[r2SCAN+rVV10] densified amorphous SiO2, one CH4 molecule, at one cell's bottleneck, in a ring of 9 Si and 9 O atoms, centred 2.17 Å from the nearest atom of the undisturbed glass, closest contact H to O 2.05 Å, at the transition state (remark: the glass is a bond-switching model): 13th highest guest harmonic frequency in the frozen-host approximation = 370 cm⁻¹, 14th highest guest harmonic frequency in the frozen-host approximation = 320 cm⁻¹
[r2SCAN+rVV10] low-k organosilicate glass (SiCOH) with a 2:3 CH3:Si ratio (Si27C18O45H54 supercell), one CO2 molecule, saddle-point configuration at one amorphous cell's bottleneck, nearest atom 1.95 Å from the bottleneck center in the gas-free matrix, minimum penetrant–matrix distance O–H 2.27 Å (remark: the glass is a bond-switching model): highest harmonic eigenfrequency of the guest with the glass immobilised = 2420 cm⁻¹, 2nd highest harmonic frequency from the guest-only partial Hessian = 1360 cm⁻¹, 3rd highest harmonic frequency from the guest-only partial Hessian = 640 cm⁻¹, 4th highest guest harmonic frequency in the frozen-host approximation = 630 cm⁻¹, 5th highest guest harmonic frequency in the frozen-host approximation = 150 cm⁻¹, 6th highest guest harmonic frequency in the frozen-host approximation = 100 cm⁻¹
[r2SCAN+rVV10] Si46N32C26H28 model of a-SiCN:H at 21 at% H, one Xe atom, TS, one cell's bottleneck, 10 Si/5 C/5 N ring, center 1.66 Å from nearest pristine-glass atom, min. contact 2.37 Å (Xe–H) (remark: the glass is a bond-switching model; counted from a lower form of the glass): highest harmonic eigenfrequency of the guest with the glass immobilised = 180 cm⁻¹, 2nd highest harmonic frequency from the guest-only partial Hessian = 140 cm⁻¹
[r2SCAN+rVV10] borophosphosilicate glass (BPSG) with 3 B and 2 P atoms per 14 Si atoms (Si28B6P4O75 cell), one H2 molecule, transition-state geometry, one cell's bottleneck, ring composition 4 Si, 1 B, 2 P, 7 O, center 1.96 Å from the nearest unperturbed host atom, shortest guest–host distance 2.35 Å (H–O) (remark: the glass is a bond-switching model): highest harmonic eigenfrequency of the guest with the glass immobilised = 4480 cm⁻¹, 2nd highest harmonic frequency from the guest-only partial Hessian = 670 cm⁻¹, 3rd highest harmonic frequency from the guest-only partial Hessian = 550 cm⁻¹, 4th highest guest harmonic frequency in the frozen-host approximation = 430 cm⁻¹, 5th highest guest harmonic frequency in the frozen-host approximation = 350 cm⁻¹
[r2SCAN+rVV10] methyl-terminated OSG (SiCOH) with Me/Si = 1.0 (Si22C22O33H66 cell), one triplet O2 molecule, saddle-point configuration at one amorphous cell's bottleneck, nearest atom 2.02 Å from the bottleneck center in the gas-free matrix, minimum penetrant–matrix distance O–H 2.43 Å (remark: the glass is a bond-switching model; the search can miss sites where the gas takes an electron or reacts; a lower path may be missing): highest harmonic eigenfrequency of the guest with the glass immobilised = 1630 cm⁻¹, 2nd highest harmonic frequency from the guest-only partial Hessian = 160 cm⁻¹, 3rd highest harmonic frequency from the guest-only partial Hessian = 130 cm⁻¹, 4th highest guest harmonic frequency in the frozen-host approximation = 120 cm⁻¹, 5th highest guest harmonic frequency in the frozen-host approximation = 100 cm⁻¹
[r2SCAN+rVV10] amorphous phase of Al2O3, one He atom, one cell's bottleneck, TS, ring atoms: 5 Al + 5 O, center to nearest atom of undisturbed glass: 1.58 Å, shortest contact: He–Al 1.74 Å (remark: a learned potential made the glass; bonds of the glass change): highest harmonic eigenfrequency of the guest with the glass immobilised = 970 cm⁻¹, 2nd highest harmonic frequency from the guest-only partial Hessian = 550 cm⁻¹
[r2SCAN+rVV10] amorphous Al3O3N, one H2 molecule, at one cell's bottleneck, in a ring of 5 Al, 1 N and 4 O atoms, centred 1.59 Å from the nearest atom of the undisturbed glass, closest contact H to O 1.40 Å, at the transition state (remark: a learned potential made the glass; for the intact gas, which may also react with the glass): highest harmonic eigenfrequency of the guest with the glass immobilised = 3020 cm⁻¹, 2nd highest harmonic frequency from the guest-only partial Hessian = 1420 cm⁻¹, 3rd highest harmonic frequency from the guest-only partial Hessian = 1170 cm⁻¹, 4th highest guest harmonic frequency in the frozen-host approximation = 1070 cm⁻¹, 5th highest guest harmonic frequency in the frozen-host approximation = 850 cm⁻¹
[r2SCAN+rVV10] Si36N22C28H54 model of a-SiCN:H at 39 at% H, one CO2 molecule, lowest-energy interstitial site of one cell, centre 1.87 Å from the nearest pristine host atom, shortest contact with the host O···H 2.57 Å, static configuration (remark: the glass is a bond-switching model; for the intact gas, which may also react with the glass): 7th highest guest harmonic frequency in the frozen-host approximation = 80 cm⁻¹, 8th highest guest harmonic frequency in the frozen-host approximation = 50 cm⁻¹, 9th highest guest harmonic frequency in the frozen-host approximation = 40 cm⁻¹